YScN2 (P-3m1) | DFT (r2SCAN) | elastic Debye temperature θ_D: 727.5 K
Cu2Ta (Fmmm) | PET-OMat-S (machine-learned potential) | elastic Debye temperature θ_D: 293.0 K
ordered Mg0.2Zn0.8Se (I-4) | DFT-PBEsol | elastic Debye temperature θ_D: 263.4 K
V4WRu (Cmmm) | hybrid DFT (HSE06) | elastic Debye temperature θ_D: 474.7 K
BaMnSO (P21/m) | PET-OMat-S (machine-learned potential) | elastic Debye temperature θ_D: 296.8 K
GaZnTiZr (I-4m2) | DFT-PBEsol | elastic Debye temperature θ_D: 355.1 K
copper germanium selenide (P31m) | PET-MAD-S 1.6 (machine-learned potential) | elastic Debye temperature θ_D: 224.9 K; vs measured: Cu2GeSe3 (tetragonal): Debye temperature 168 K (300 K)
Pt3RuCa2 (R-3m) | PET-OMat-S (machine-learned potential) | elastic Debye temperature θ_D: 282.9 K
GaAlSrSe4 (Ama2) | DFT-PBEsol | elastic Debye temperature θ_D: 237.3 K
Bi2HfBa (R-3m) | hybrid DFT (HSE06) | elastic Debye temperature θ_D: 175.8 K
Zn2SeTe (I-42d) | DFT-PBEsol | elastic Debye temperature θ_D: 246.4 K
NbCuSn (P63/mmc) | DFT-PBEsol | elastic Debye temperature θ_D: 298.7 K
Al2GaP3 (Imm2) | PET-OMAD-S (machine-learned potential) | elastic Debye temperature θ_D: 465.1 K
LiRb2Cs3Sb2 (R-3m) | DFT-PBEsol | elastic Debye temperature θ_D: 114.8 K
lanthanum orthoantimonate (I4_1/a) | DFT-PBEsol | elastic Debye temperature θ_D: 295.8 K
Al3In2As3P2 (Imm2) | SevenNet-0 (machine-learned potential) | elastic Debye temperature θ_D: 303.3 K